Simulation summary

When an O atom (neighbours Ga at 1.88 Å (which has 5 O), Zn at 1.90 Å (4 O), In at 2.27 Å (5 O), Zn at 2.28 Å (5 O)) in amorphous mixed oxide of indium, gallium and zinc in the atomic proportions 2:3:1 (pristine structure from quench run 1, 1 eV line broadening, absolute energy scale set by the measured peak of ZnO) is calculated with r2SCAN with half a core hole (remark: not checked against measurements; a learned potential made the glass), the oxygen K-edge photoabsorption cross section at peak 1 of 3 is 1.21 Mb, the X-ray absorption cross-section σ at the 2nd of 3 O K-edge peaks is 0.78 Mb and the σ_peak (O K-edge XAS, peak 3 of 3) is 0.74 Mb.
When an O atom (neighbours Zn at 1.95 Å (which has 4 O), In at 2.12 Å (6 O), In at 2.14 Å (5 O), In at 2.29 Å (6 O)) in amorphous mixed oxide of indium, gallium and zinc in the atomic proportions 1:1:2 (pristine structure from quench run 7, 1 eV line broadening, absolute energy scale set by the measured peak of ZnO) is calculated with r2SCAN with a full core hole (remark: not checked against measurements; a learned potential made the glass), the oxygen K-edge photoabsorption cross section at peak 1 of 3 is 0.85 Mb, the X-ray absorption cross-section σ at the 2nd of 3 O K-edge peaks is 0.80 Mb and the σ_peak (O K-edge XAS, peak 3 of 3) is 0.64 Mb.
When an O atom (neighbours Zn at 2.07 Å (which has 4 O), In at 2.10 Å (5 O), In at 2.27 Å (4 O), In at 2.29 Å (6 O); 1.7 Å from the defect) at an O vacancy (charge +2; the missing O was bonded to 2 In and 2 Zn; nearest metals In at 2.0 Å, In at 2.2 Å, Zn at 2.6 Å, Zn at 2.9 Å and Zn at 3.1 Å) in amorphous In-Ga-Zn oxide (In:Ga:Zn = 3:1:1) (1 eV broadening, energy scale calibrated to ZnO's measured peak) is calculated with r2SCAN with a full core hole (remark: not checked against measurements; a learned potential made the glass; includes a lasting rearrangement of the glass), the oxygen K-edge photoabsorption cross section at peak 1 of 4 is 1.00 Mb, the X-ray absorption cross-section σ at the 2nd of 4 O K-edge peaks is 0.68 Mb, the σ_peak (O K-edge XAS, peak 3 of 4) is 0.57 Mb and the cross section at the 4th of 4 maxima in the O K-edge XANES is 0.46 Mb.
When an O atom (neighbours Ga at 1.93 Å (which has 4 O), In at 2.18 Å (6 O), In at 2.26 Å (4 O), In at 2.27 Å (6 O); 2.56 Å from the defect) at an O vacancy (charge 0; the missing O was bonded to 2 In and 1 Ga; nearest metals In at 1.5 Å, In at 1.8 Å, Ga at 2.2 Å, In at 3.6 Å and Ga at 3.7 Å) in amorphous mixed oxide of indium, gallium and zinc in the atomic proportions 3:2:1 (spectral broadening 1 eV, measured ZnO peak used as the energy calibration standard) is calculated with r2SCAN with half a core hole (remark: not checked against measurements; a learned potential made the glass; the structure isn't a minimum in HSE06), the oxygen K-edge photoabsorption cross section at peak 1 of 2 is 0.93 Mb and the X-ray absorption cross-section σ at the 2nd of 2 O K-edge peaks is 1.09 Mb.
We ran r2SCAN with a full core hole on an O atom (neighbours Ga at 1.84 Å (which has 4 O), In at 2.12 Å (4 O), In at 2.16 Å (5 O)) in amorphous InGaZnO4 generated with a cooling rate of 270 K/ps (pristine structure from quench run 7, 1 eV line broadening, absolute energy scale set by the measured peak of ZnO) (remark: not checked against measurements; a learned potential made the glass) and found that its oxygen K-edge photoabsorption cross section at peak 1 of 4 is 1.08 Mb, its X-ray absorption cross-section σ at the 2nd of 4 O K-edge peaks is 0.90 Mb, its σ_peak (O K-edge XAS, peak 3 of 4) is 0.44 Mb and its cross section at the 4th of 4 maxima in the O K-edge XANES is 0.40 Mb.
We ran LAK with a full core hole on r2SCAN geometries on an O atom (neighbours In at 2.05 Å (which has 6 O), In at 2.14 Å (6 O), In at 2.24 Å (7 O), In at 2.57 Å (6 O)) in amorphous In2O3 (defect-free, quenched sample 6, 1 eV broadening, energy scale calibrated to ZnO's measured peak) (remark: not checked against measurements; a learned potential made the glass) and found that its oxygen K-edge photoabsorption cross section at peak 1 of 2 is 1.08 Mb and its X-ray absorption cross-section σ at the 2nd of 2 O K-edge peaks is 0.79 Mb.
We ran LAK with a full core hole on r2SCAN geometries on an O atom (neighbours Ga at 1.84 Å (which has 4 O), Ga at 1.87 Å (5 O), In at 2.39 Å (6 O)) in amorphous In-Ga oxide (In:Ga = 1:5) (defect-free, quenched sample 2, 1 eV broadening, energy scale calibrated to ZnO's measured peak) (remark: not checked against measurements; a learned potential made the glass) and found that its oxygen K-edge photoabsorption cross section at peak 1 of 2 is 1.10 Mb and its X-ray absorption cross-section σ at the 2nd of 2 O K-edge peaks is 0.99 Mb.
When an O atom (neighbours Zn at 1.91 Å (which has 4 O), Zn at 1.94 Å (4 O), Zn at 1.96 Å (4 O), Ga at 2.05 Å (4 O)) in non-crystalline Ga-Zn oxide of metal composition Ga:Zn = 1:2 (pristine structure from quench run 7, 1 eV line broadening, absolute energy scale set by the measured peak of ZnO) is calculated with LAK with a full core hole on r2SCAN geometries (remark: not checked against measurements; a learned potential made the glass), the oxygen K-edge photoabsorption cross section at peak 1 of 2 is 1.12 Mb and the X-ray absorption cross-section σ at the 2nd of 2 O K-edge peaks is 0.40 Mb.
We ran LAK with a full core hole on r2SCAN geometries on an O atom (neighbours Ga at 1.80 Å (which has 4 O), In at 2.07 Å (5 O), In at 2.32 Å (5 O)) in non-crystalline In-Ga oxide of metal composition In:Ga = 2:1 (pristine structure from quench run 3, 1 eV line broadening, absolute energy scale set by the measured peak of ZnO) (remark: not checked against measurements; a learned potential made the glass) and found that its oxygen K-edge photoabsorption cross section at peak 1 of 4 is 0.78 Mb, its X-ray absorption cross-section σ at the 2nd of 4 O K-edge peaks is 0.75 Mb, its σ_peak (O K-edge XAS, peak 3 of 4) is 0.80 Mb and its cross section at the 4th of 4 maxima in the O K-edge XANES is 0.44 Mb.
When an O atom (neighbours In at 2.14 Å (which has 5 O), In at 2.21 Å (5 O), In at 2.27 Å (5 O), In at 2.31 Å (6 O)) in non-crystalline In-Ga oxide of metal composition In:Ga = 3:1 (pristine structure from quench run 6, 1 eV line broadening, absolute energy scale set by the measured peak of ZnO) is calculated with r2SCAN with half a core hole (remark: not checked against measurements; a learned potential made the glass), the oxygen K-edge photoabsorption cross section at peak 1 of 3 is 1.26 Mb, the X-ray absorption cross-section σ at the 2nd of 3 O K-edge peaks is 0.82 Mb and the σ_peak (O K-edge XAS, peak 3 of 3) is 0.56 Mb.
We ran r2SCAN with half a core hole on an O atom (of a hydroxyl; neighbours Ga at 1.83 Å (which has 4 O), Ga at 1.92 Å (5 O); H at 1.013 Å; 1.01 Å from the defect) at interstitial H (charge +1; as a hydroxyl; nearest metals Zn at 2.5 Å, Ga at 2.5 Å, Ga at 2.5 Å, Ga at 2.6 Å and Zn at 2.8 Å) in non-crystalline Ga-Zn oxide of metal composition Ga:Zn = 1:1 (spectral broadening 1 eV, measured ZnO peak used as the energy calibration standard) (remark: not checked against measurements; a learned potential made the glass; includes a lasting rearrangement of the glass) and found that its oxygen K-edge photoabsorption cross section at peak 1 of 2 is 1.02 Mb and its X-ray absorption cross-section σ at the 2nd of 2 O K-edge peaks is 1.31 Mb.
When an O atom (neighbours Ga at 1.87 Å (which has 4 O), Ga at 1.97 Å (5 O), Ga at 1.99 Å (5 O)) in Ga2O3 (amorphous) (pristine structure from quench run 1, 1 eV line broadening, absolute energy scale set by the measured peak of ZnO) is calculated with LAK with a full core hole on r2SCAN geometries (remark: not checked against measurements; a learned potential made the glass), the oxygen K-edge photoabsorption cross section at peak 1 of 3 is 1.11 Mb, the X-ray absorption cross-section σ at the 2nd of 3 O K-edge peaks is 0.63 Mb and the σ_peak (O K-edge XAS, peak 3 of 3) is 0.78 Mb.
We ran r2SCAN with a full core hole on an O atom (neighbours Ga at 1.87 Å (which has 4 O), Ga at 1.94 Å (4 O), Zn at 2.06 Å (3 O), Zn at 2.07 Å (5 O); 3.0 Å from the defect) at an O vacancy (charge 0; the missing O was bonded to 2 Ga and 1 Zn; nearest metals Zn at 1.3 Å, Ga at 1.6 Å, Ga at 2.8 Å, Ga at 3.2 Å and Ga at 3.5 Å) in amorphous Ga-Zn oxide (Ga:Zn = 2:1) (1 eV broadening, energy scale calibrated to ZnO's measured peak) (remark: not checked against measurements; a learned potential made the glass; includes a lasting rearrangement of the glass) and found that its oxygen K-edge photoabsorption cross section at peak 1 of 3 is 1.23 Mb, its X-ray absorption cross-section σ at the 2nd of 3 O K-edge peaks is 0.83 Mb and its σ_peak (O K-edge XAS, peak 3 of 3) is 0.57 Mb.
We ran r2SCAN with a full core hole on an O atom (neighbours Ga at 1.80 Å (which has 4 O), In at 2.08 Å (5 O), In at 2.11 Å (6 O)) in amorphous mixed oxide of indium, gallium and zinc in the atomic proportions 4:1:1 (pristine structure from quench run 5, 1 eV line broadening, absolute energy scale set by the measured peak of ZnO) (remark: not checked against measurements; a learned potential made the glass) and found that its oxygen K-edge photoabsorption cross section at peak 1 of 2 is 1.15 Mb and its X-ray absorption cross-section σ at the 2nd of 2 O K-edge peaks is 0.82 Mb.
When an O atom (neighbours Zn at 2.02 Å (which has 4 O), Zn at 2.06 Å (4 O), Zn at 2.07 Å (4 O), Zn at 2.11 Å (4 O), Zn at 2.16 Å (5 O)) in non-crystalline In-Zn oxide of metal composition In:Zn = 1:5 (pristine structure from quench run 5, 1 eV line broadening, absolute energy scale set by the measured peak of ZnO) is calculated with r2SCAN with half a core hole (remark: not checked against measurements; a learned potential made the glass), the oxygen K-edge photoabsorption cross section at peak 1 of 2 is 1.37 Mb and the X-ray absorption cross-section σ at the 2nd of 2 O K-edge peaks is 0.48 Mb.
We ran LAK with a full core hole on r2SCAN geometries on an O atom (neighbours Ga at 1.82 Å (which has 4 O), Zn at 1.93 Å (4 O), Zn at 1.93 Å (5 O)) in amorphous mixed oxide of indium, gallium and zinc in the atomic proportions 1:3:6 (pristine structure from quench run 6, 1 eV line broadening, absolute energy scale set by the measured peak of ZnO) (remark: not checked against measurements; a learned potential made the glass) and found that its oxygen K-edge photoabsorption cross section at peak 1 of 3 is 1.16 Mb, its X-ray absorption cross-section σ at the 2nd of 3 O K-edge peaks is 0.68 Mb and its σ_peak (O K-edge XAS, peak 3 of 3) is 0.47 Mb.
We ran r2SCAN with half a core hole on an O atom (of a hydroxyl; neighbours Zn at 2.01 Å (which has 4 O), Zn at 2.03 Å (4 O), Zn at 2.07 Å (4 O); H at 0.968 Å; 0.97 Å from the defect) at interstitial H (charge +1; as a hydroxyl; nearest metals Zn at 2.3 Å, Zn at 2.5 Å, Zn at 2.5 Å, Zn at 2.6 Å and Zn at 2.7 Å) in non-crystalline Ga-Zn oxide of metal composition Ga:Zn = 1:5 (spectral broadening 1 eV, measured ZnO peak used as the energy calibration standard) (remark: not checked against measurements; a learned potential made the glass) and found that its height of the only peak in the O K-edge absorption cross-section is 1.30 Mb.
When the mean spectrum of 8 random O atoms in non-crystalline In-Zn oxide of metal composition In:Zn = 1:1 (pristine structure from quench run 6, 1 eV line broadening, absolute energy scale set by the measured peak of ZnO) is calculated with LAK with a full core hole on r2SCAN geometries (remark: not checked against measurements; a learned potential made the glass), the height of the only peak in the O K-edge absorption cross-section is 1.02 Mb.
When an O atom (of a hydroxyl; neighbours Zn at 2.02 Å (which has 4 O), Ga at 2.03 Å (5 O), In at 2.30 Å (6 O); H at 0.971 Å; 0.97 Å from the defect) at interstitial H (charge +1; as a hydroxyl; nearest metals Ga at 2.4 Å, In at 2.5 Å, Ga at 2.5 Å, Zn at 2.6 Å and Ga at 2.9 Å) in amorphous In-Ga-Zn oxide (In:Ga:Zn = 2:2:1) (1 eV broadening, energy scale calibrated to ZnO's measured peak) is calculated with r2SCAN with a full core hole (remark: not checked against measurements; a learned potential made the glass), the oxygen K-edge photoabsorption cross section at peak 1 of 4 is 1.66 Mb, the X-ray absorption cross-section σ at the 2nd of 4 O K-edge peaks is 0.71 Mb, the σ_peak (O K-edge XAS, peak 3 of 4) is 0.45 Mb and the cross section at the 4th of 4 maxima in the O K-edge XANES is 0.45 Mb.
When an O atom (neighbours Ga at 1.84 Å (which has 4 O), Ga at 1.89 Å (5 O), Zn at 2.02 Å (5 O)) in non-crystalline Ga-Zn oxide of metal composition Ga:Zn = 5:1 (pristine structure from quench run 8, 1 eV line broadening, absolute energy scale set by the measured peak of ZnO) is calculated with r2SCAN with half a core hole (remark: not checked against measurements; a learned potential made the glass), the oxygen K-edge photoabsorption cross section at peak 1 of 2 is 1.19 Mb and the X-ray absorption cross-section σ at the 2nd of 2 O K-edge peaks is 1.32 Mb.
When an O atom (neighbours In at 2.17 Å (which has 6 O), In at 2.20 Å (3 O), In at 2.23 Å (6 O), In at 2.34 Å (6 O); 3.5 Å from the defect) at an O vacancy (charge 0; the missing O was bonded to 3 In; nearest metals In at 1.7 Å, In at 1.8 Å, In at 2.8 Å, In at 3.3 Å and In at 3.7 Å) in amorphous In-Zn oxide (In:Zn = 2:1) (1 eV broadening, energy scale calibrated to ZnO's measured peak) is calculated with r2SCAN with half a core hole (remark: not checked against measurements; a learned potential made the glass), the oxygen K-edge photoabsorption cross section at peak 1 of 2 is 0.84 Mb and the X-ray absorption cross-section σ at the 2nd of 2 O K-edge peaks is 1.15 Mb.
We ran r2SCAN with half a core hole on an O atom (neighbours Zn at 1.93 Å (which has 4 O), Zn at 1.96 Å (4 O), In at 2.16 Å (6 O), Zn at 2.28 Å (5 O); 3.98 Å from the defect) at an O vacancy (charge 0; the missing O was bonded to 1 In and 3 Zn; nearest metals Zn at 1.5 Å, Zn at 1.7 Å, Zn at 1.8 Å, In at 2.8 Å and In at 2.9 Å) in non-crystalline In-Zn oxide of metal composition In:Zn = 1:2 (spectral broadening 1 eV, measured ZnO peak used as the energy calibration standard) (remark: not checked against measurements; a learned potential made the glass) and found that its oxygen K-edge photoabsorption cross section at peak 1 of 2 is 1.09 Mb and its X-ray absorption cross-section σ at the 2nd of 2 O K-edge peaks is 0.88 Mb.
We ran r2SCAN with a full core hole on an O atom (neighbours Zn at 1.90 Å (which has 4 O), Zn at 1.98 Å (4 O), Zn at 2.04 Å (4 O), Zn at 2.05 Å (5 O)) in non-crystalline In-Zn oxide of metal composition In:Zn = 1:3 (pristine structure from quench run 5, 1 eV line broadening, absolute energy scale set by the measured peak of ZnO) (remark: not checked against measurements; a learned potential made the glass) and found that its oxygen K-edge photoabsorption cross section at peak 1 of 4 is 1.12 Mb, its X-ray absorption cross-section σ at the 2nd of 4 O K-edge peaks is 0.59 Mb, its σ_peak (O K-edge XAS, peak 3 of 4) is 0.51 Mb and its cross section at the 4th of 4 maxima in the O K-edge XANES is 0.44 Mb.
When an O atom (neighbours Zn at 2.01 Å (which has 4 O), Ga at 2.17 Å (5 O), In at 2.18 Å (6 O), In at 2.27 Å (6 O)) in amorphous mixed oxide of indium, gallium and zinc in the atomic proportions 2:1:2 (pristine structure from quench run 5, 1 eV line broadening, absolute energy scale set by the measured peak of ZnO) is calculated with r2SCAN with a full core hole (remark: not checked against measurements; a learned potential made the glass), the oxygen K-edge photoabsorption cross section at peak 1 of 3 is 1.13 Mb, the X-ray absorption cross-section σ at the 2nd of 3 O K-edge peaks is 0.73 Mb and the σ_peak (O K-edge XAS, peak 3 of 3) is 0.30 Mb.
When an O atom (neighbours Ga at 1.88 Å (which has 4 O), Ga at 2.01 Å (5 O), In at 2.16 Å (5 O), In at 2.45 Å (5 O); 1.63 Å from the defect) at an O vacancy (charge +2; the missing O was bonded to 2 In and 1 Ga; nearest metals In at 2.1 Å, Ga at 2.2 Å, In at 2.5 Å, In at 2.9 Å and In at 3.1 Å) in non-crystalline In-Ga oxide of metal composition In:Ga = 1:2 (spectral broadening 1 eV, measured ZnO peak used as the energy calibration standard) is calculated with r2SCAN with half a core hole (remark: not checked against measurements; a learned potential made the glass; includes a lasting rearrangement of the glass), the height of the only peak in the O K-edge absorption cross-section is 1.31 Mb.
We ran r2SCAN with a full core hole on an O atom (neighbours Ga at 1.86 Å (which has 4 O), Ga at 1.89 Å (4 O), Ga at 1.98 Å (3 O); 3.29 Å from the defect) at an O vacancy (charge 0; the missing O was bonded to 2 In, 1 Ga and 1 Zn; nearest metals In at 1.7 Å, Ga at 1.8 Å, In at 2.7 Å, Zn at 2.7 Å and Ga at 3.6 Å) in amorphous In-Ga-Zn oxide (In:Ga:Zn = 3:1:2) (1 eV broadening, energy scale calibrated to ZnO's measured peak) (remark: not checked against measurements; a learned potential made the glass) and found that its oxygen K-edge photoabsorption cross section at peak 1 of 3 is 1.28 Mb, its X-ray absorption cross-section σ at the 2nd of 3 O K-edge peaks is 0.76 Mb and its σ_peak (O K-edge XAS, peak 3 of 3) is 0.35 Mb.
When an O atom (neighbours Zn at 1.96 Å (which has 4 O), Zn at 2.02 Å (4 O), Zn at 2.08 Å (3 O), In at 2.26 Å (6 O); 2.35 Å from the defect) at an O vacancy (charge 0; the missing O was bonded to 4 Zn; nearest metals Zn at 1.6 Å, Zn at 1.6 Å, Zn at 1.7 Å, Zn at 2.1 Å and Ga at 3.5 Å) in amorphous mixed oxide of indium, gallium and zinc in the atomic proportions 5:1:6 (spectral broadening 1 eV, measured ZnO peak used as the energy calibration standard) is calculated with r2SCAN with a full core hole (remark: not checked against measurements; a learned potential made the glass), the oxygen K-edge photoabsorption cross section at peak 1 of 3 is 1.38 Mb, the X-ray absorption cross-section σ at the 2nd of 3 O K-edge peaks is 0.61 Mb and the σ_peak (O K-edge XAS, peak 3 of 3) is 0.47 Mb.
We ran r2SCAN with a full core hole on an O atom (of a hydroxyl; neighbours In at 2.24 Å (which has 6 O), In at 2.27 Å (6 O), In at 2.33 Å (6 O); H at 1.007 Å; 1.01 Å from the defect) at interstitial H (charge +1; as a hydroxyl; nearest metals Zn at 2.2 Å, In at 2.5 Å, In at 2.5 Å, Zn at 2.7 Å and In at 2.8 Å) in amorphous In-Zn oxide (In:Zn = 5:1) (1 eV broadening, energy scale calibrated to ZnO's measured peak) (remark: not checked against measurements; a learned potential made the glass) and found that its oxygen K-edge photoabsorption cross section at peak 1 of 3 is 0.90 Mb, its X-ray absorption cross-section σ at the 2nd of 3 O K-edge peaks is 0.99 Mb and its σ_peak (O K-edge XAS, peak 3 of 3) is 1.25 Mb.